Simulation summary

1. SrMn3O4 [Pm-3n]: r2SCAN+U calculated energy gap 0.06 eV
2. tetragonal RhZr2 [I4/mcm]: PBE volume per atom 20.0 Å3/atom
3. orthorhombic PNH3Cl3 [Pmn21]: r2SCAN+D4 volume per atom 16.0 Å3/atom
4. tetragonal FeVO4 (iron vanadate) [I41md]: a study of an altermagnet's splitting in HSE06 (with r2SCAN+U's k-mesh correction) average altermagnetic spin splitting (HSE06) 0.120 eV
5. trigonal Cs3Sb2Br9 (cesium antimony bromide) [P-3m1]: r2SCAN+rVV10 mass per unit volume 4.40 g/cc, energy relative to competing phases -34 meV per atom, cohesive energy 2.87 eV per atom
6. trigonal Cd2Mg3CaP4 [P-3m1]: r2SCAN volume per atom 20.9 Å3/atom
7. tetragonal BeNa2C4 [I-42d]: PBEsol mass per unit volume 1.45 g/cc
8. Mn2Cr3S6 [C2/m]: r2SCAN mass per unit volume 3.94 g/cc, energy relative to competing phases 68 meV per atom, cohesive energy 4.16 eV per atom, N(E_F) 0.29 per eV per atom
9. monoclinic SnInIBr2 [Cm]: r2SCAN mass per unit volume 3.94 g/cc, energy relative to competing phases 61 meV per atom, cohesive energy 2.58 eV per atom
10. delta1-lithium zinc phosphate: r2SCAN ε_elec from r2SCAN 2.59
11. Zn2SiS4 [I-42m]: r2SCANh volume per atom 20.7 Å3/atom
12. tetragonal Zr3O4S2 [I4/mmm]: r2SCAN mass per unit volume 5.77 g/cc, energy relative to competing phases 38 meV per atom, cohesive energy 6.89 eV per atom
13. cubic K3VO4 (potassium orthovanadate) [I-43m]: r2SCAN total magnetic moment per atom 0.00 μB per atom
14. LiB2N2 [C2/m]: r2SCAN calculated energy gap 2.70 eV
15. tetragonal Bi2LuLiK2 [P-4m2]: r2SCAN+rVV10 volume per atom 34.1 Å3/atom
16. monoclinic TiMgSrO4 [P21/m]: r2SCAN ΔE_f -3.20 eV per atom
17. cubic MnSr2SbO6 [Fm-3m]: r2SCAN volume per atom 12.4 Å3/atom
18. TcRhGeAs [P21/m]: PBEsol ΔE_f -0.37 eV per atom
19. Sr2LuTa3O11 [P21/m]: HSE06 ΔE_f -3.19 eV per atom
20. monoclinic SBr2 (sulfur dibromide) [P21]: rev-vdW-DF2 ΔE_f 0.07 eV per atom
21. KBaCo2O4 [P21]: r2SCAN+U total magnetic moment per atom 0.12 μB per atom
22. monoclinic VLiO2 [C2/m]: r2SCAN ΔE_f -2.55 eV per atom
23. trigonal MnRb4SeCl4 [P3m1]: r2SCAN+rVV10 total magnetic moment per atom 0.00 μB per atom
24. trigonal CuLuS2 [P3m1]: r2SCAN ΔE_f -1.56 eV per atom
25. murdochite (Cu6PbO8): a test of r2SCAN's magnetic order (no splitting calculated) average altermagnetic spin splitting (HSE06) 0.000 eV
26. orthorhombic CsBr3 (cesium tribromide) [Pnma]: G₀W₀@r2SCAN, before the exciton calculated E_g (G0W0, no excitonic correction) 4.54 eV
27. wurtzite manganese(II) oxide: r2SCAN, averaged at 300 K average hole effective mass 3.44 mₑ
28. CeIr3B2 [P6/mmm]: PBEsol P(4f⁰) for Ce (Kondo model) 45 %, average 4f hybridisation strength Δ in the 3 eV window just below E_F 209 meV
29. SrAgAs [P63/mmc]: HSE06 calculated smallest direct band-gap energy E_g,dir 0.36 eV
30. tetragonal CsBH4S4 [I-4]: HSE06 calculated energy gap 5.33 eV
31. monoclinic Fe10B3 [C2/c]: r2SCAN maximum local moment m_max 2.91 Bohr magnetons, μ_0M 2.17 T, abs(P(E_F)) 26 %
32. monoclinic TiHoO3Cl [C2/m]: HSE06 (remark: 4f levels left out) calculated energy gap 4.91 eV